According to r2SCAN+rVV10, AlMe2Cl adsorbed on Si(111), with one OH on each top Si atom (0.87 intact molecules per nm²) (remark: not checked against measurements; an idealized termination; counts from the monomer, though the vapour can be largely dimers) has an adsorption energy (negative if bound) of -1.57 eV.
According to RPBE-D3//r2SCAN+rVV10, NH adsorbed on α-cristobalite SiO2(101) with 4.9 single silanols per nm² (coverage 0.61 per nm², intact) (remark: the same calculation in r2SCAN+rVV10 missed its lab check; at best metastable, as a reacted form is lower in r2SCAN+rVV10) has an adsorption energy (negative if bound) of -0.27 eV.
At the HSE06-D3//r2SCAN+rVV10 level, CoCp(CO)2 adsorbed on fluorinated monoclinic HfO2(-111), with 18.3 F per nm² (0.76 intact molecules per nm²) (remark: not checked against measurements; the surface is metastable, as it has a lower form; a bond of the surface opens) shows an adsorption energy (negative if bound) of -0.96 eV.
At the r2SCAN+rVV10 level, BuPO3H2 adsorbed on bare Mo(110) (0.65 intact molecules per nm²) (remark: this method missed its lab check) shows an adsorption energy (negative if bound) of -2.05 eV.
According to r2SCAN+rVV10//rev-vdW-DF2, c-C(CH2CH3)CH2CH2CH2CH2CH/Ru(10-11) (remark: the same calculation in rev-vdW-DF2 missed its lab check) has an adsorption energy E_ads (negative = bound) of -2.01 eV and a formation energy referenced to gas-phase CH4 and H2 of 5.18 eV.
At the ωB97M-V//r2SCAN+rVV10 level, NF3 on amorphous Al2O3 (7.2 F per nm²) (0.90 intact molecules per nm²) (remark: not checked against measurements; partly dissociated, with a bond stretched by over 18%; one small patch, and a learned potential made the glass; the surface is metastable, as it has a lower form; at best metastable, as a reacted form is lower in r2SCAN+rVV10) shows an adsorption energy (negative if bound) of -0.32 eV.